Computed values

formula & symmetry & system & method & index of refraction at 589 nm (excitons included) & experimental value \\
\hline
ZrO2 & Pca21 & - & HSE06+BSE & 2.349 & ZrO2 (cubic, Fm-3m): refractive index = 2.2536 (at 361.051 nm, 298 K, yttria-stabilised cubic zirconia) \\
CaCdAl8O14 & C2 & +1.5% uniaxial strain along [010] & HSE06+BSE & 1.757 & - \\
HfSrO3 & C2/m & - & HSE06+BSE & 1.980 & - \\
ordered Sr0.25Ca0.75O & Pm-3m & - & HSE06+BSE & 2.018 & - \\
ordered Ba0.25Sr0.75Cl2 & Pm-3m & - & HSE06+BSE & 1.867 & - \\
ferroelectric orthorhombic HfO2 & - & -3% uniaxial strain along [001] & G0W0+BSE & 2.243 & unstrained HfO2 (phase not stated): refractive index = 1.95 (infrared) \\